DFT results

| Crystal | Space group | Case | Method | Remark | γ_surf [J m-2] |
|---|---|---|---|---|---|
| GaNi2Mg | P4/mmm | (110) surface, t_film = 8.3 Å | MS-PBEl | doubtful: it includes the strain energy of another functional's geometry | 1.20 |
| Ni3Pd2Co2 | Imm2 | (100) surface, t_film = 5.1 Å | r2SCAN meta-GGA | - | 2.10 |
| SnPbPo2 | R-3m | (11-20) surface, t_film = 9.2 Å | HISS | doubtful: it includes the strain energy of another functional's geometry | 0.19 |
| Au2CoLa5 | Pbam | (100) surface, t_film = 9.0 Å | HSE06 hybrid DFT | doubtful: it includes the strain energy of another functional's geometry | 0.64 |